At the DFT-r2SCAN level, an H atom (neighbours Ga at 1.68 Å (which has 3 O), In at 1.92 Å (4 O); nearest O at 2.67 and 2.71 Å) at an O vacancy with one H 3.2 Å away (charge 0; as H on metal; the missing O was bonded to 3 In and 1 Ga; the metals nearest to the vacant site are In at 1.9 Å, Zn at 2.1 Å, In at 2.3 Å, Ga at 3.0 Å and Ga at 3.5 Å) in a-InGaZnO4 at a low density of 5.53 g/cm³ (remark: not checked against measurements; a learned potential made the glass; this form is never the stable one in HSE06) shows an isotropic ¹H hyperfine coupling of 7.6 MHz, a principal ¹H hyperfine value (smallest in size) of 6.4 MHz, a principal ¹H hyperfine value (middle in size) of 6.8 MHz and a principal ¹H hyperfine value (largest in size) of 9.6 MHz.